Computed values

DFT-r2SCAN predicts that the polar Pca2₁ phase of ZrO₂ with 3.12 cat.% Be and compensating vacancies on 1.56% of O sites (ε_biax = +2%, (001) film, one Zr₃₁BeO₆₃ SQS, monodomain, axes: 1 long, 3 along P (P = 0 in fluorite)) (remark: not checked against measurements) has a stiffness coefficient C11 of 186 GPa, a stiffness coefficient C22 of 327 GPa, a stiffness coefficient C33 of 324 GPa, a stiffness coefficient C23 of 96 GPa, a stiffness coefficient C13 of 51 GPa and a stiffness coefficient C12 of 49 GPa.